Cd5S4Te (P3m1) by MACE-MPA-0 (machine-learned potential) -> bulk modulus 44 GPa
δ′-NNb, (11$\bar{2}$0) in-plane biaxial strain of -0.5% by PBEsol+DMFT -> largest lasting moment of a d shell in the paramagnet 0.000 μB, largest instantaneous moment of a d shell 1.566 μB, mass enhancement of the quasiparticles 1.075